Computed values

formula; symmetry; system; method; result; experiment
Lu2Te3; Fddd; -; r2SCAN+rVV10; "density 7.49 g/cm3; cohesive energy 4.89 eV atom⁻¹"; density = 7.8 g/cm³
CIrLu; P4_2/mmc, tetragonal; -; r2SCAN+rVV10; "density 13.71 g/cm3; decomposition energy ΔEd (compound minus competing phases) 77 meV per atom; cohesive energy 7.23 eV atom⁻¹; DOS at the Fermi level 0.28 per eV per atom"; -
YAlSi; P-6m2; -; r²SCAN; "density 3.97 g/cm3; cohesive energy 4.79 eV atom⁻¹; DOS at the Fermi level 0.124 per eV per atom"; -
H12Y3Zr; Imm2, orthorhombic; -; r²SCAN; "density 4.28 g/cm3; decomposition energy ΔEd (compound minus competing phases) 14 meV per atom; cohesive energy 3.52 eV atom⁻¹; DOS at the Fermi level 0.10 per eV per atom"; -
Br3I3LaNaSn; P3, trigonal; -; r2SCAN+rVV10; "density 4.39 g/cm3; decomposition energy ΔEd (compound minus competing phases) 68 meV per atom; cohesive energy 3.40 eV atom⁻¹"; -
NbSe4Tl3; I-43m, cubic; -; r2SCAN+rVV10; "density 6.99 g/cm3; decomposition energy ΔEd (compound minus competing phases) -44 meV per atom; cohesive energy 3.76 eV atom⁻¹"; -
2H-MoSe2; P63/mmc; -; r2SCAN+rVV10; "density 6.72 g/cm3; decomposition energy ΔEd (compound minus competing phases) 6 meV per atom; cohesive energy 4.55 eV atom⁻¹"; density = 6.9 g/cm³, cohesive energy = 4.55 eV per atom (heats of formation)
antiperovskite ClLi3O; -; -; r²SCAN; "density 2.10 g/cm3; decomposition energy ΔEd (compound minus competing phases) 25 meV per atom; cohesive energy 3.77 eV atom⁻¹"; -
F2O3Si2; Cc, monoclinic; -; r2SCAN+rVV10; "density 2.49 g/cm3; cohesive energy 6.02 eV atom⁻¹"; -
B2Co2Mg; Cmmm, orthorhombic; -; r²SCAN; "density 5.61 g/cm3; decomposition energy ΔEd (compound minus competing phases) 52 meV per atom; cohesive energy 4.87 eV atom⁻¹; DOS at the Fermi level 0.33 per eV per atom"; -
CsNbSe3; Cmc2_1, orthorhombic; -; r2SCAN+rVV10; density 5.08 g/cm3; -
Cu2Si2Y; I4/mmm, tetragonal; -; r²SCAN; "density 5.80 g/cm3; cohesive energy 4.88 eV atom⁻¹; DOS at the Fermi level 0.23 per eV per atom"; -
Cs2HfSSe2; Cmcm, orthorhombic; -; r2SCAN+rVV10; "density 4.93 g/cm3; decomposition energy ΔEd (compound minus competing phases) 37 meV per atom; cohesive energy 4.44 eV atom⁻¹"; -
O2Sn; C2/m, monoclinic; -; r2SCAN+rVV10; "density 6.61 g/cm3; decomposition energy ΔEd (compound minus competing phases) 75 meV per atom; cohesive energy 4.93 eV atom⁻¹"; "O2Sn (cassiterite, P42/mnm): density = 7 g/cm³ (synthetic); O2Sn (tetragonal, P42/mnm): cohesive energy = 4.7372 eV per atom (0 K)"
Cu8Li15Si6; P-3, trigonal; -; BEEF-vdW; "density 3.19 g/cm3; DOS at the Fermi level 0.31 per eV per atom"; -
BiCl3; P6_3/m, hexagonal; spin-paired calculation; r2SCAN+rVV10; "density 5.22 g/cm3; cohesive energy 2.83 eV atom⁻¹"; BiCl3 (Pna21): density = 4.75 g/cm³ (printed as specific gravity), cohesive energy = 951.2 kJ/mol (298 K, standard enthalpy of atomisation)